| Crystal | Space group | System | Method | Remark | Formation energy per atom relative to the parent bulk crystal at 0 K [eV atom⁻¹] | Energy relative to bulk, normalised to the nominal surface area (T = 0 K) [J/m²] |
|---|---|---|---|---|---|---|
| trigonal Cu2Al3 | P-3m1, #164 | freestanding 2-nm-thick (0001)-oriented thin film, 20-atomic-layer slab, Al-terminated on both sides, unrelaxed spacing of 0.95 Å to the subsurface Cu layer | r²SCAN | not checked against measurements; magnetic here, unlike the bulk, perhaps spuriously | 0.122 | 1.34 |